r²SCAN run on SrCaHf2O6 (Imm2) finished: mass per unit volume = 7.27 g cm⁻³, energy relative to competing phases = 20 meV atom⁻¹, cohesive energy E_c = 7.00 eV/atom
r²SCAN run on Ba2Cu2HfS5 (C2/m), (31-1) surface finished: VBM depth below vacuum = 3.81 eV
r²SCAN+rVV10 run on ScTaRu2 (Fm-3m) finished: K_0 = 225 GPa
r²SCAN run on ZrPdSb (Pnma) finished: magnetic moment = 0.00 Bohr magnetons per atom